DFT results

| Formula | System | Theory | Intrinsic atomic orbital charge on Re [e] | Mean intrinsic atomic orbital charge per F ligand [e] | Intrinsic atomic orbital charge on the oxo ligand [e] | Intrinsic atomic orbital charge on the water ligand [e] | Intrinsic atomic orbital charge on the most positive H [e] |
|---|---|---|---|---|---|---|---|
| [ReOF₅(H₂O)](aq) | pentagonal-bipyramidal environment, total spin 0 | ωB97M-V/SMD//B3LYP-D4 with no outer waters | 2.53 | -0.49 | -0.35 | 0.28 | 0.461 |